When the band of the bend of CH bonded to two C and Ru (the 5th highest in wavenumber of 6 such; 2 modes per cell) at the reacting site after the step RuCp2 → Ru(C5H5)* + C5H5* on adsorbate-free Ta(110) (1.2 nm² cell) is calculated with rev-vdW-DF2 (remark: such values missed their lab check in r2SCAN+rVV10; the product may have lower forms), the harmonic band position averaged over modes with intensities as weights is 850 cm^-1.
We ran PBEsol on r²SCAN geometries on a Sn interstitial (Sn(i)) in CW (space group P-6m2, no. 187) (remark: not checked against measurements; it pushes an atom of C off its site) and found that its solution energy of Sn relative to bulk Sn is 13.68 eV.
When Be on V's site in V2AlC (space group P63/mmc) is calculated with r2SCAN, the μ(Be) is 0 μB, the Ω_rel is -1.3 Å3 and the minimum Be-C distance is 1.87 Å.
When an Os substitutional on Zr (Os(Zr)) in monoclinic O2Zr (charge -3, spin 1/2, about C1 symmetry, nucleus: O with 1 Os at 2.01 Å and 3 Zr at 2.09 to 2.24 Å, 2.01 Å from the atom with the most spin) is calculated with DD-PBE0 on HSE06 geometries (remark: this charge is never the stable one), the isotropic part of the ¹⁷O hyperfine tensor is -0.02 MHz, the electron–nuclear dipolar coupling constant T for ¹⁷O (A∥ = A_iso + 2T) is -7.60 MHz and the atomic spin population (Voronoi partitioning) is 0.061 electrons.
When a Ga atom (bonded to 5 O at 1.86 to 2.19 Å) in Ga2O3 (amorphous) (defect-free, quenched sample 6) is calculated with HSE06 on r²SCAN geometries (remark: such values missed their lab check; a learned potential made the glass), the ⁷¹Ga C_Q is 9.4 MHz.
When the oxygen-transfer redox reaction RhH(CO)3(g) + N2O(g) → RhH(O)(CO)3(g) + N2(g) is calculated with PBE0-D3(BJ)//ωB97X-D3(BJ) (remark: the same calculation in ωB97M-V missed its lab check on activation energies; part of the path wasn't followed, so the barrier may be higher; a far lower saddle may exist), the activation enthalpy at 298 K relative to the separated reactants on the singlet surface is 213.7 kJ mol⁻¹.
When a W atom (in Cl4W; bonded to 4 Cl, and to 5 Ti of the surface) of the adsorbed product of the step WCl5 → WCl4* + Cl* on bare Ti(0001) (coverage 0.84 per nm²) is calculated with PBEsol ΔSCF on r²SCAN+rVV10 geometries (remark: its lab check passed, but had no case like this; its calibration, in a metal, may not carry over; the product may have lower forms; less sure for a transition metal in a compound), the BE(W 4f7/2) relative to the Fermi edge with single-line experimental calibration is 31.28 eV.
We ran r²SCAN+rVV10//rev-vdW-DF2 on the elementary step SiI3N(C(CH3)(NCH3))(CH3)* → SiI3* + Me-amd* on CoSi2(110) with mixed Co/Si termination (Me-amd: N,N'-dimethylacetamidinate) (remark: the same calculation in rev-vdW-DF2 missed its lab check; the saddle is mainly another motion than the bond's breaking; further bonds break past the saddle) and found that its E_a,app (from the gas-phase reactant) is -0.69 eV.
When interstitial Fe in TiTaN2 (space group I41/amd) (an ordered alloy) is calculated with r2SCAN (remark: not checked against measurements), the solution energy of Fe relative to bulk Fe is 5.88 eV.
When the third intermediate in the aqueous cleavage of the Si-N bond of Si(SiH3)2(NH2)-NHSiH3 (a cluster model of silicon-rich nitride) by OH⁻ (3 further explicit waters, etchant at 1 mol/L, associative path; at this point: adduct) is calculated with ωB97M-V/SMD//B3LYP-D4, the WBI of the Si–N bond to the leaving group is 0.56, the IAO net charge q(Si) of the central atom is 1.20 e and the IAO partial charge of the leaving nitrogen atom is -1.15 e.
When gaseous Sn(hmds)(OH) (name: (bis(trimethylsilyl)amido)(hydroxo)tin) is calculated with binary-encounter-Bethe (BEB) theory on G0W0 levels//ωB97X-D3(BJ) (remark: this method missed its lab check), the maximum total ionisation cross section by electron impact is 35.1 Å².
When HF2⁻ attack on a GeH(SiH3)2-OH cluster representing SiGe with Ge–O bond rupture in aqueous medium (3 further explicit waters, etchant at 1 mol/L, an alternative to the lowest path found, associative path) is calculated with ωB97M-V/C-PCM//B3LYP-D4 (remark: this method missed its lab check; rough, as a constrained structure stands in for a saddle), the activation free energy at 25 °C (largest rise from the reactants or any earlier minimum) is 52.2 kJ mol⁻¹.
We ran ωB97M-V/C-PCM//B3LYP-D4 with no outer waters and a literature proton hydration energy on the aqueous half-reaction [Fe(C10H12N2O8)(H2O)]⁻ + e⁻ ⇌ [Fe(C10H12N2O8)]²⁻ + H2O (ligand, in any protonation state: ethylenediaminetetraacetate) (remark: the same calculation in ωB97M-V/SMD missed its lab check) and found that its standard reduction potential vs. SHE is 0.19 V.
When an ordered monolayer of the silanetriol C10H7F17O3Si (O-H* + R-Si(OH)3 → O-Si(OH)2R* + H2O, R = 1H,1H,2H,2H-perfluorodecyl) on hydroxyl-covered m-HfO2(001) bearing 7.6 bridging OH/nm² (3.79 molecules per nm², 1 per cell) is calculated with rev-vdW-DF2 (remark: the silanes aren't cross-linked), the number of gauche defects in the tails is 1 per cell, the average number of bonds to the surface is 3 per molecule, the average Si–O bond length (molecule–surface) is 1.79 Å and the O_ads–Hf_surf bond distance is 2.26 Å.
When an O atom (of a hydroxyl; neighbours Ga at 1.94 Å (which has 5 O), Ga at 2.03 Å (6 O), Zn at 2.10 Å (4 O); H at 0.973 Å; 0.97 Å from the defect) at interstitial H (charge +1; as a hydroxyl; nearest metals Ga at 2.5 Å, Zn at 2.6 Å, Zn at 2.7 Å, Ga at 2.8 Å and Zn at 3.0 Å) in amorphous Ga-Zn oxide (Ga:Zn = 1:2) is calculated with LAK with a full core hole on r²SCAN geometries (remark: such values missed their lab check; a learned potential made the glass; includes a lasting rearrangement of the glass), the O K-edge absorption onset shift relative to the same atom without the defect is 1.58 eV and the O K-edge XANES centroid shift (same atom, with defect minus without) is 0.61 eV.
When the Si-N pair (Si(Ga)–N(As)) in cubic AsGa (charge 0, spin 1/2, about Cs symmetry, nucleus: Ga with 1 N at 2.14 Å and 3 As at 2.49 to 2.52 Å, 3.3 Å from the atom with the most spin) is calculated with PBEsol on HSE06 geometries (remark: this charge is never the stable one; probably depends on the cell's size), the atomic spin population (Voronoi partitioning) is 0.026 electrons.
We ran HISS + transition-state theory with a kT/h prefactor on V_O near the a-Hf0.5Zr0.5O2/a-SiO2 interface (1.9 Å into the amorphous Hf0.5Zr0.5O2 from interface 1, total charge +1, reaction: H in the O vacancy → the vacancy + H on a nearby anion) (remark: one path at one site in one model; the products have a lower arrangement; not checked against measurements) and found that its log10(k_reverse [s⁻¹]) at 125 °C, incl. ZPE is 7.9 and its log10(k_reverse [s⁻¹]) at 400 °C, incl. ZPE is 10.2.
When vacancy-mediated migration of Ir in B2Hf (space group P6/mmm, no. 191) (on Hf's site, paired with a vacancy of Hf, rich limits set by the pure elements or spontaneous vacancies, ignoring other compounds) is calculated with PBEsol on r²SCAN geometries (remark: the same calculation in r2SCAN missed its lab check; may not be converged with the cell's size; diffusion in real samples may be far faster), the Q with thermal equilibrium vacancies (Hf-rich limit) is 9.72 eV and the Q with thermal equilibrium vacancies (B-rich limit) is 6.48 eV.
When TiAl3 (space group I4/mmm) (D022 structure, in shear on (010) along [100], other stresses relaxed) is calculated with RPBE, the Cauchy shear stress τ under 21% shear deformation is 18.1 GPa, the Cauchy shear stress τ under 24.5% shear deformation is 18.4 GPa and the Cauchy shear stress τ under 28% shear deformation is 17.7 GPa.
When an O atom (bonded to 2 In and 1 Ga at 1.82 to 2.22 Å) in amorphous In-Ga-Zn-O (In:Ga:Zn = 3:2:1) (defect-free, quenched sample 7) is calculated with r2SCAN (remark: such values missed their lab check; a learned potential made the glass; the sign means little, as η is near 1), the ¹⁷O C_Q is -4.94 MHz and the η_Q is 0.91.
We ran PBEsol + harmonic transition-state theory on rescaled r²SCAN geometries and vibrations on an extra S atom in amorphous Ti35Al15N50 (mean over cells, no tunneling) (remark: not checked against measurements; a site's energy may be too low, if the glass itself settled; the glass itself settled at a saddle, which makes this unsure; a most stable site has a host atom moved to another place, and a lower one may have been missed; an unconverged hop may be higher; the glass itself settled at a site, which makes this unsure; one hop may have a higher saddle; mostly host atoms move at a saddle, so the prefactor is poor; for H in metallic glasses such barriers are mostly above the measured ones; a learned potential made the glass; may be off by several orders of magnitude) and found that its decimal logarithm of diffusivity D in m²·s⁻¹ at T = 25 °C is -81.3, its decimal logarithm of diffusivity D in m²·s⁻¹ at T = 100 °C is -66.3 and its decimal logarithm of diffusivity D in m²·s⁻¹ at T = 400 °C is -39.8.
When SiI3OCH(CH2N(CH3)2)(CH3) adsorbed on Ni/Si-terminated NiSi(010) (axes b < a < c) is calculated with rev-vdW-DF2 (remark: this method missed its lab check on binding energies; the surface itself rearranges), the free energy of adsorption with harmonic vibrational contributions at 200 °C and 10 Pa is -0.19 eV, the free energy of adsorption with harmonic vibrational contributions at 300 °C and 10 Pa is 0.13 eV and the free energy of adsorption with harmonic vibrational contributions at 400 °C and 10 Pa is 0.45 eV.
We ran HSE06 ΔSCF on r²SCAN+rVV10 geometries on a C atom (in CH3; bonded to 3 H, and to Si of the surface) of reacted ZnMe2 (split into CH3Zn (on Ge) and CH3 (on Si)) on Si0.5Ge0.5(100)-(2×1), with one H on each dimer atom (coverage 0.82 per nm²) (remark: not checked against measurements; one random arrangement of the alloy; other products may be lower) and found that its core-level C 1s binding-energy shift (relative to C bonded to 3 H and Zn in gaseous ZnMe2) is -0.57 eV.
When a Zn atom (bonded to 4 O; 3.77 Å from the defect) at an O vacancy holding two H (charge +2; as one H on metal and a hydroxyl; the missing O was bonded to 2 In and 2 Zn; nearest metals In at 2.1 Å, Zn at 2.1 Å, Zn at 2.4 Å, In at 2.8 Å and Zn at 3.0 Å) in non-crystalline In-Zn oxide of metal composition In:Zn = 1:2 is calculated with HSE06 on r²SCAN geometries (remark: such values missed their lab check; a learned potential made the glass), the electric quadrupole interaction constant C_Q(⁶⁷Zn) is -17.2 MHz.